| compound | space group | system | method | result |
|---|---|---|---|---|
| TaMo2C (tantalum molybdenum carbide) | - | (11-20) surface slab, ~8 Å thick, indexed on the ordered crystal's axes, outermost Mo replaced by Cr | PBEsol | DOS within ~0.2 eV of E_F 0.751 states/eV per atom; spin polarization near E_F 32.48 %; highest spin moment of any atom 1.702 μ_B |
| PdSnSe4 (palladium tin selenide) | P2/m, #10 | - | r²SCAN+rVV10 | DOS within ~0.2 eV of E_F 0.129 states/eV per atom |